First-principles data

formula & space group & system & method & d_Ca–N (3 nearest N) [Å] & longitudinal force constant Φ$_{L}$(Ca–N) for the 3 N atoms nearest to Ca [eV/Å²] & 4th shortest Ca–N interatomic distance [Å] & bond-stretching force constant k between Ca and its 4th closest N atom [eV/Å²] \\
\hline
wurtzite GaN & P63mc & Ca on Ga's site, charge -1 & GGA-PBEsol & 2.19 & 8.4 & 2.22 & 7.2 \\